Compound  Symmetry  Case  Method  Result
Mg3ZnS4  Pmn21  temperature: 300, grain: 20  Boltzmann equation in r2SCAN  κl,avg (300 K, phonon BTE, r2SCAN) 13.82 W/m-K; lattice contribution to the thermal conductivity along the least conducting axis at 300 K, calculated by solving the BTE with the r²SCAN functional 12.77 W/m-K; anisotropy factor κ_lat(max)/κ_lat(min) at T = 300 K from the BTE with the r2SCAN meta-GGA 1.13; average phonon broadening relative to mode frequency at 300 K from the BTE with the r2SCAN functional 0.80 %; coherence fraction κC/(κP + κC) at 300 K from r2SCAN BTE calculations 1.40 %; average lattice thermal conductivity at 300 K for a grain size of 20 nm (r2SCAN) 3.83 W/m-K
Ba2La2Se5  Cmcm  -  DD-RSH-CAM with spin-orbit coupling  calculated energy band gap 2.5 eV
ScHf₂N₃  Immm  -  r2SCAN, at 300 K with vibrations  equilibrium volume at 300 K (r2SCAN + phonons) 11.58 Å³ per atom
KPt₂S₃  R3̄m  temperature: 300, mass of: K, mass: 7.0  Boltzmann equation in the hybrid HSE06, with K's mass set to 7  wave-like tunneling fraction of κL at 300 K from the HSE06 Boltzmann transport equation with one element's atomic mass altered 1.67 %; four-phonon scattering fraction for heat-carrying phonons at 300 K (BTE, HSE06, one element's mass changed) 11.4 %; 50% heat accumulation mean free path Λ50 at 300 K from the Boltzmann transport equation (HSE06, mass substitution on one element) 118.8 nm; lattice thermal conductivity along the a axis at 300 K from the Boltzmann transport equation using HSE06, with the mass of one element altered 11.67 W/m-K; HSE06 phonon thermal conductivity in the b direction at 300 K from Boltzmann transport theory with one element's mass artificially altered 11.67 W/m-K; c-axis κL at 300 K (HSE06, phonon BTE, one element's mass modified) 0.77 W/m-K
Y₂In  P6₃/mmc  -  r2SCAN+rVV10  bulk modulus K 58 GPa
MgCo2Tc2O8  Imm2  -  r2SCAN+U  enthalpy of formation -1.7 eV/atom
In₄Bi₃As  P4̄3m  -  HSE06 with spin-orbit coupling  Eg (HSE06+SOC) 0.00 eV; E_inv (HSE06, negative for inverted bands) -1.72 eV
NaC6  P6/mmm  -  r2SCAN  bulk modulus K 128 GPa
SrLa2Cu6  P6/mmm  -  r2SCAN  enthalpy of formation -0.1 eV/atom
Mo2O3  C2/m  -  r2SCAN  net magnetization 0.0 Bohr magnetons per atom
Hf2Ga  I4/mcm  (111) surface  r2SCAN  surface energy γ 2.0 J/m^2
Cs2HfS3  Cmcm  temperature: 50  r2SCAN+rVV10  c-axis phonon thermal conductivity κph at T = 50 K (Boltzmann transport equation, r²SCAN meta-GGA) 4.28 W/m-K